Calculated properties

Crystal; Space group; Case; Functional; Remark; Result; measured
AlIn2N3; Cmc2_1; -0.8% biaxial strain in the (100) plane; PET-OMat-S (machine-learned potential); -; volume 13.8 Å³ per atom; -
ordered Sc0.75Al0.25N; R-3m; -; DFT (PBEsol); -; "density 4.333 g/cm³; mean distance to the nearest neighbour 2.174 Å; lattice constant a 3.097 Å; lattice constant c 30.17 Å; mean distance from the Al site to its 6 nearest neighbours 2.112 Å"; -
Si5Ge4Sn; R3m; -0.8% biaxial strain in the (0001) plane; DFT (PBE); -; volume 22.8 Å³ per atom; -
V2NbTiTa2C4; Pm; -; DFT (PBE); -; volume 11.9 Å³ per atom; -
AuCo4GaS8; F-43m; at 4 GPa; DFT (PBE); -; "lattice constant a 9.585 Å; density 5.725 g/cm³; mean distance to the nearest neighbour 2.250 Å; shortest distance from Au to its first shell of neighbours 2.385 Å; longest distance from Au to its first shell of neighbours 2.385 Å; change in volume -3.331 %"; -
BiAg2PO6; R3; +2.4% uniaxial strain along [0001], other dimensions held; DFT-LDA; -; "mean distance to the nearest neighbour 1.873 Å; shortest distance from Ag to its first shell of neighbours 2.226 Å; longest distance from Ag to its first shell of neighbours 2.439 Å"; -
AlBi2ScO6; R3; -; RPBE; doubtful: it includes the strain energy of another functional's geometry; energy of formation -2.04 eV per atom; -
ordered ZnSe0.5Te0.5; P3m1; -; Stillinger-Weber (force field); -; "shear modulus (Hill average) 32.67 GPa; Young's modulus (Hill average) 85.99 GPa; elastic constant C11 131.9 GPa; elastic constant C12 63.08 GPa; elastic constant C13 49.08 GPa; elastic constant C33 118.6 GPa"; -
Al6P2As3Sb; Cm; -; r2SCAN meta-GGA; -; hole mass (harmonic mean over directions) 0.330 m_e; -
PtZrSi4; Amm2; -; DFT (PBEsol); -; "density 7.242 g/cm³; mean distance to the nearest neighbour 2.620 Å; lattice constant a 4.149 Å; lattice constant b 3.552 Å; lattice constant c 12.40 Å; mean distance from the Zr site to its 10 nearest neighbours 2.794 Å"; -
ordered InP0.5Sb0.5; P3m1; -; MACE-MPA-0 (machine-learned potential); -; "shear modulus (Hill average) 19.69 GPa; Young's modulus (Hill average) 52.19 GPa; elastic constant C11 75.09 GPa; elastic constant C12 41.07 GPa; elastic constant C13 29.90 GPa; elastic constant C33 95.82 GPa"; -
rhombohedral lanthanum aluminum oxide; -; -1% biaxial strain in the (0001) plane; r2SCAN0; -; calculated band gap 6.57 eV; unstrained LaAlO3 (perovskite, R-3c): band gap = 5.6 eV
InAu2; P6_3/mmc; at 15 GPa; r2SCAN meta-GGA; -; "lattice constant a 4.634 Å; lattice constant c 5.586 Å; density 16.27 g/cm³; mean distance to the nearest neighbour 2.715 Å; shortest distance from In to its first shell of neighbours 2.675 Å; longest distance from In to its first shell of neighbours 3.018 Å"; -
CuTi; R-3m; -; SevenNet-l3i5 (machine-learned potential); -; "elastic constant C11 127.3 GPa; elastic constant C12 102.7 GPa; elastic constant C13 84.00 GPa; elastic constant C33 145.9 GPa; elastic constant C44 33.16 GPa"; -
WNbS4; Cm; +1% biaxial strain in the (100) plane; r2SCAN+D3(BJ); -; "lattice constant a 12.18 Å; lattice constant b 3.286 Å; lattice constant c 5.711 Å; density 5.958 g/cm³; mean distance to the nearest neighbour 2.423 Å; shortest distance from S to its first shell of neighbours 2.410 Å"; -
V6SiAs; Pm-3; -0.5% uniaxial strain along [001]; SCAN; -; density of states within about 0.2 eV of the Fermi level 0.977 states/eV per atom; -